| Formula | Symmetry | System | Method | Remark | CBM effective mass [m₀] | experimental value |
|---|---|---|---|---|---|---|
| MgSc2O4 | #139 | on the lattice of MgY2O4 | DFT-r2SCAN | - | 0.90 | - |
| Ga3Sc2Sb5 | #44 | - | vdW-DF-C09 | - | 0.50 | - |
| B8 MgTe | - | - | DFT-r2SCAN | - | 0.29 | - |
| CdZn5O6 | #8 | +2.4% biaxial strain in the (100) plane | AM05 | - | 0.12 | - |
| Se | P3121 | -1% uniaxial strain along [11-20] | DFT (LDA) | doubtful: the gap is so narrow that the bands may be inverted | 0.05 | - |
| Ba2YTaO6 | #123 | -1% uniaxial strain along [110] | DFT-PBE | - | 0.60 | - |
| MgCd2Zn3O6 | #8 | +1.2% biaxial strain in the (100) plane | DFT (LDA) | - | 0.11 | - |
| GeSi2O6 | #5 | +2% uniaxial strain along [001], other dimensions held | DFT-PBEsol | - | 0.53 | - |
| SiO2 | P6222 | +2% biaxial strain in the (0001) plane | DFT-PBEsol | - | 0.52 | SiO2 (amorphous): electron mass 0.5 m_e (film, tunnelling effective mass, thermally grown thin oxide, Fowler-Nordheim tunnelling) |
| LuScGaAlO6 | Cm | - | DFT-PBE | - | 0.42 | - |
| Al3PAs2 | #44 | - | DFT-PBEsol | doubtful | 0.31 | - |
| Cs2Pb2Cl3I3 | #115 | - | DFT-PBE | - | 0.36 | - |
| LiGaSn2O6 | R3 | - | revPBE+D3(BJ) | - | 0.25 | - |
| Pb2SnTiO6 | R3m | - | DFT-PBEsol | - | 0.85 | - |
| Pb3ZrTi2O9 | P4mm | +1.5% biaxial strain in the (001) plane | DFT-PBE | - | 0.93 | - |
| brookite TiO2 | #61 | -3% uniaxial strain along [010] | GFN1-xTB (tight binding) | doubtful | 2.76 | unstrained TiO2 (anatase, I41/amd): electron mass 1 m_e (approximate) |